{"compound": "MoNb4O13", "space_group": "Pmm2", "method": "r²SCAN", "net magnetic moment μ [μB/atom]": 0.0}
{"compound": "O4ScTa", "space_group": "P21/c", "method": "r2SCAN+rVV10", "E_form [eV atom⁻¹]": -3.5}
{"compound": "As6Cu5RhSr6", "space_group": "P-62m", "system": "(11-22)-oriented surface", "method": "r²SCAN", "surface energy per unit area [J m-2]": 0.8}
{"compound": "Ge5La2Ru3", "space_group": "Ibam", "method": "r²SCAN", "modulus of rigidity [GPa]": 61, "elastic modulus [GPa]": 159}
{"compound": "LiMo4Nd2O16Rb", "space_group": "C2/c", "method": "r²SCAN", "ρ [g/cm^3]": 5.00, "ΔE vs. competing phases [meV/atom]": -4}
{"compound": "BrCd2PSSeZn2", "space_group": "Pc", "method": "HSE", "theoretical energy gap [eV]": 2.1}
{"compound": "Ga16Ni7S32Se", "space_group": "C2/m", "system": "(001)-oriented surface", "method": "r2SCAN+rVV10", "surface energy per unit area [J m-2]": 0.1}
{"compound": "BaCu3Ni4O28P8", "space_group": "P2", "method": "r2SCAN+U", "net magnetic moment μ [μB/atom]": 0.0}
{"compound": "As16Co7IrO48", "space_group": "C2/m", "method": "r2SCAN+U", "remark": "without spin-orbit coupling", "theoretical energy gap [eV]": 0.1}
{"compound": "Cr3Fe2O12", "space_group": "Pbcn", "system": "(010)-oriented surface", "method": "r2SCAN+U+rVV10", "remark": "perhaps lowered by a distortion", "surface energy per unit area [J m-2]": 0.5}
{"compound": "FeMn", "space_group": "Pmma", "system": "(100)-oriented surface", "method": "r²SCAN", "surface energy per unit area [J m-2]": 1.8}
{"compound": "B2O4Sr", "space_group": "P21/c", "system": "(100)-oriented surface", "method": "r2SCAN+rVV10", "ionisation potential from a semi-local functional [eV]": 7.42, "electron affinity at the semilocal level [eV]": 0.41}